DFT results

Formula & Case & Functional & Remark & Result \\
\hline
amorphous SiO₂ surface with 4.1 OH groups per nm² & band of the symmetric C-H stretch of CH2 bonded to C and N (one mode per cell) at the reacting site after the step (O)2Hf(NEtMe)2* + H2O → (O)2Hf(NEtMe)(OH)* + HNEtMe (earlier: Hf(NEtMe)4 binds at O-H and loses NEtMe as HNEtMe, then the grafted group loses NEtMe as HNEtMe to another O-H), 1.5 nm² cell & PBEsol & not checked against measurements; one small patch, and a learned potential made the glass; the product may have lower forms; rough, from few k-points & in-plane infrared intensity I_x + I_y per cell 67 km/mol \\
clean Si(001)-2×1 & band of the scissor of SiH2 bonded to Ge and Si (one mode per cell) at the reacting site after the step Si2H6(g) → Si2H5* + H* (at neighbouring atoms of two dimers in one row (bare Si and bare Ge)), 2.4 nm² cell & r2SCAN+rVV10 & not checked against measurements; the product may have lower forms & IR intensity per cell with the field normal to the surface 8.0 km/mol \\